Calculated properties

At the transition-state theory on optB88-vdW//r²SCAN+rVV10 level, the reaction MoCp2H2 → MoH2(C5H5)* + C5H5* (MoCp2H2 = bis(cyclopentadienyl)dihydridomolybdenum) on clean C54-TiSi2(001) surface (in-plane cell area 1.57 nm², pressure of the gas 10 Pa) (remark: r2SCAN+rVV10 missed its lab check on sticking probabilities; a higher saddle may lie on the way; other bonds change too; the adsorbed molecule has a nearly broken bond; the slab has a lower form; with estimated vibrations) shows a base-10 logarithm of the unimolecular rate constant from the adsorbed state in s⁻¹ at 250 °C of 4.9.